TASK on r2SCAN geometries run on InGaZnO4 (R3m) with Sb on 25% of the Ga sites (3.1×10²¹ cm⁻³), crystal with Ga and Zn in separate layers, periodic array of neutral dopants, at the undoped r2SCAN lattice, no spin-orbit coupling (remark: not checked against measurements) finished: change in VBM energy due to doping, with the host atom cores as reference = 0.030 eV, valence-band-edge spectral weight after doping = 86 %, proportion of the VBM wavefunction residing on Sb = 0.3 %
rev-vdW-DF2 run on clean Ru(0001), band of the Ru-Mo stretch of Mo bonded to five F and three Ru (mixed with the skeletal bend at Mo bonded to five F and three Ru; motion of the slab's own bonds; one mode per cell) at the reacting site after the step MoF6 → MoF5* + F*, A_cell = 1.0 nm² (remark: such values missed their lab check in r2SCAN+rVV10; the product may have lower forms) finished: harmonic frequency = 321 cm⁻¹